Simulation summary

With r2SCAN+rVV10, we obtain for the etch step (*O)3Si(CF3) + H2O(g) → (*O)2Si(CF3)(OH) + *OH (H2O breaking the Si-O back bond) on SiO2(101) surface in the α-cristobalite phase with a silanol number of 4.9 OH/nm² (single silanols) (1.63 nm² supercell) a pre-reaction highest occupied energy level of the slab with respect to vacuum of -8.40 eV, a position of the slab's lowest empty level prior to reaction, with the vacuum level set to zero of -1.65 eV and a transition-state shift in the cell's outward dipole moment, referenced to the surface before the step of 0.09 e Å.

Calculations on the etch step (*Ge)(*GeH)2GeH + HF(g) + NH3(g) → (*Ge)(*GeH)2GeF + H2(g) + NH3(g) (HF replacing H, with NH3 as the proton's relay) on H-terminated Ge(110) (one H per surface Ge atom) (1.36 nm² supercell) with r2SCAN+rVV10 (remark: its k-points omit Γ, so the gap may be too wide) yield a pre-reaction highest occupied energy level of the slab with respect to vacuum of -4.97 eV, a position of the slab's lowest empty level prior to reaction, with the vacuum level set to zero of -2.84 eV and an E_HOMO − E_vac of the slab (after the step, any gaseous product desorbed) of -5.18 eV.

Calculations on the etch step (*Ge)2(*GeH)Si(OH) + H2O(g) → (*Ge)2Si(OH)2 + *GeH2 (H2O breaking the Si-Ge dimer bond) on Si0.5Ge0.5(100)-(2×1):H (one H per dimer atom) (reacting Si: initial d(Si-O) = 1.66 Å, d(Si-Ge) = 2.39, 2.39, 2.46 Å, 2.46 Å bond broken, 1.22 nm² supercell) with r2SCAN+rVV10 (remark: its k-points omit Γ, so the gap may be too wide; one random arrangement of the alloy) yield a pre-reaction highest occupied energy level of the slab with respect to vacuum of -4.91 eV and a position of the slab's lowest empty level prior to reaction, with the vacuum level set to zero of -3.27 eV.

With r2SCAN+rVV10, we obtain for silicon (100) surface, initially bare with p(2×2) buckled dimers, with 8.5 × 10¹⁴ Cl atoms/cm² adsorbed (surface unit cell of 1.18 nm²) (remark: a rebuilt layer, which a real surface needn't reach; this method missed its lab check on level shifts) a HOMO level of the slab relative to vacuum of -6.23 eV and a CBM of the slab vs. vacuum of -5.15 eV.

With r2SCAN+rVV10, we obtain for amorphous HfO2 with 6.7 OH per nm², after adsorbing 6.7 HF per nm² (1.20 nm² cell) (remark: a rebuilt layer, which a real surface needn't reach; one patch of a glass that a learned potential made) a HOMO level of the slab relative to vacuum of -6.66 eV and a CBM of the slab vs. vacuum of -2.21 eV.

With r2SCAN+rVV10, we obtain for an inhibitor layer of trimethoxy(propyl)silane (bound by Si(nPr)(OMe)3 + H* → SiC5H13O2* + CH4O) on hydroxylated ZrO2(-111) in the monoclinic phase, with 4.5 bridging OH/nm² (1.33 nm² surface unit cell, packing density 0.8 molecules/nm²) (remark: sensitive to the site) an E_HOMO − E_vac of the slab of -6.15 eV and a LUMO energy of the slab relative to the vacuum level of -1.96 eV.

Calculations on β-Si3N4(0001) with a mixed termination of Si-H at 6.0 nm⁻² and NH at 6.0 nm⁻² (1.50 nm² surface unit cell) with HSE06-D3(BJ)//r2SCAN+rVV10 yield an E_HOMO − E_vac of the slab of -5.73 eV and a LUMO energy of the slab relative to the vacuum level of -0.74 eV.

With r2SCAN+rVV10, we obtain for an inhibitor layer of aniline (bound by aniline + OH* → C6H6N* + H2O) on a-TiO2 (4.1 OH/nm²) (1.46 nm² surface unit cell, packing density 0.7 molecules/nm²) (remark: one patch of a glass that a learned potential made) an E_HOMO − E_vac of the slab of -5.87 eV and a LUMO energy of the slab relative to the vacuum level of -4.60 eV.

Calculations on the etch step (*C)3SiH + HF(g) → (*C)3SiF + H2(g) (HF replacing H) on (0001) face of 4H-SiC with one hydrogen atom bonded to every surface silicon atom (0.98 nm² supercell) with r2SCAN+rVV10 (remark: on the hexagonally stacked one of this polytype's two terraces) yield an E_HOMO − E_vac of the slab (after the step, any gaseous product desorbed) of -6.31 eV, a slab LUMO energy vs. vacuum after reaction, with any gas-phase product removed of -3.49 eV and a change in outward dipole moment per cell after the reaction step and removal of any gaseous product, relative to the surface before the step of -0.10 e Å.

With r2SCAN+rVV10, we obtain for the reaction CH3* → CH2* + H* (decomposition of an adsorbed fragment; the group's H moves to a surface C atom that is two bonds from its site) at two neighbouring top atoms (C-CH3 and bare C) on otherwise H-covered diamond(111) (0.88 nm² surface cell) (remark: its k-points omit Γ, so the gap may be too wide) a vacuum-aligned highest occupied eigenvalue of the initial slab of -4.04 eV and a slab ε_LUMO referenced to the vacuum level (before reaction) of -1.74 eV.

With r2SCAN+rVV10, we obtain for a full inhibitor layer of bis(dimethylamino)dimethylsilane (bound by SiMe2(NMe2)2 + H* → SiC4H12N* + C2H7N) on Cu2O(100) with a bridging OH density of 5.6 nm⁻², as a model of the native oxide on Cu (1.43 nm² surface unit cell, packing density 1.4 molecules/nm²) an E_HOMO − E_vac of the slab of -3.71 eV and a LUMO energy of the slab relative to the vacuum level of -2.55 eV.

Calculations on the etch step Cl2(g) → Cl (on 1 O) + Cl (on 1 Zn) (Cl2 breaking its Cl-Cl bond) on bare surface of noncrystalline InGaZnO4 (1.16 nm² supercell) with r2SCAN+rVV10 (remark: one patch of a glass that a learned potential made) yield a pre-reaction highest occupied energy level of the slab with respect to vacuum of -7.24 eV, a position of the slab's lowest empty level prior to reaction, with the vacuum level set to zero of -5.32 eV and an outward dipole moment of the cell with the products adsorbed, relative to the unreacted surface of -0.07 e Å.

Calculations on an inhibitor layer of isopropanol (bound by iPrOH + OH* → C3H7O* + H2O) on amorphous Al2O3 with 7.2 OH per nm² (1.11 nm² cell, 0.9 molecules per nm²) with r2SCAN+rVV10 (remark: one patch of a glass that a learned potential made; the slab has a lower form) yield an E_HOMO − E_vac of the slab of -6.60 eV and a LUMO energy of the slab relative to the vacuum level of -1.97 eV.

Calculations on the etch step *AlBr + HBr(g) → *AlBr-Br + H (on 1 N) (HBr splitting its H-Br bond; once the site has reacted with 1 HBr) on bare AlN(10-10) (0.93 nm² cell) with r2SCAN+rVV10 yield a pre-reaction highest occupied energy level of the slab with respect to vacuum of -6.24 eV and a position of the slab's lowest empty level prior to reaction, with the vacuum level set to zero of -3.27 eV.